Calculated properties

compound	symmetry	system	theory	remark	charge-state transition level (+2/+1) referenced to the VBM [eV]	charge-state transition level (+2/+1) under the CBM [eV]	charge-state transition level (+1/0) referenced to the VBM [eV]	charge-state transition level (+1/0) under the CBM [eV]	charge-state transition level (0/-2) referenced to the VBM [eV]	charge-state transition level (0/-2) under the CBM [eV]
ZnCd2Se3	Imm2	Se-on-Zn antisite	hybrid DFT (HSE06)	further charges may be stable	0.27	1.44	0.50	1.21	1.70	0.01